Ge3SSeTe (No. 8), neutral Se vacancy (V_Se), 24-atom simulation cell, with respect to the elemental phases by LDA -> formation energy 2.6 eV
Heusler NbCo2Al (Fm-3m), (110) surface, 6.3 Å film by GGA-PBEsol -> mean distance to the nearest neighbour 2.461 Å, distance between the film's outermost nuclei 4.280 Å, shortest distance between two atoms 2.402 Å
Pt3Ni3Ge2Si4 (No. 25) by r²SCAN -> density of states within about 0.4 eV of the Fermi level 0.276 states/eV per atom
Sn3Si13 (No. 6), Pb-for-Sn substitution (Pb_Sn) (site 2 of 3), 1 out of 6 by LDA (remark: doubtful: it includes the strain energy of another functional's geometry) -> substitution energy 0.6 eV
Pd12NiSn3 (No. 123), neutral N at an interstitial site (N_i), periodic cell with 32 atoms by GGA-PBEsol -> density of states within about 0.4 eV of the Fermi level 0.707 states/eV per atom
W3MoSe6Te2 (Imm2), neutral Mo-on-W antisite (next to 6 Se), 24-atom cell, from the pure elements by TM (remark: doubtful: it includes the strain energy of another functional's geometry) -> formation energy -0.4 eV
Sr2Mg4Sn3Bi (No. 115), neutral Sn vacancy (V_Sn) (5-fold site), periodic cell with 30 atoms by r²SCAN (remark: doubtful) -> density of states within about 0.4 eV of the Fermi level 0.281 states/eV per atom
Ir5Rh4 (No. 139), (100) surface plane, 8.1 Å thick layer by r2SCAN+SOC -> calculated band gap 0.0 eV